Computed values

Ca-Cu-Ga-Al compound CaCu2GaAl (No. 129)
functional: r2SCAN
mean Bader basin volume (Ca): 13.9 Å³
mean Bader basin volume (Cu): 21.5 Å³
mean Bader basin volume (Ga): 18.7 Å³
mean Bader basin volume (Al): 12.7 Å³

americium zirconium fluoride (AmZr2F12) (No. 12)
functional: r2SCAN
mean Bader basin volume (Am): 13.9 Å³
mean Bader basin volume (Zr): 9.5 Å³
mean Bader basin volume (F): 13.4 Å³

Co-Cu-Al compound Co4CuAl12 (No. 12)
functional: r2SCAN
mean Bader basin volume (Co): 29.0 Å³
mean Bader basin volume (Cu): 17.0 Å³
mean Bader basin volume (Al): 8.4 Å³

K2MnV2O7 (P-421m)
functional: r2SCAN+U
mean Bader basin volume (K): 20.2 Å³
mean Bader basin volume (Mn): 12.8 Å³
mean Bader basin volume (V): 7.7 Å³
mean Bader basin volume (O): 18.8 Å³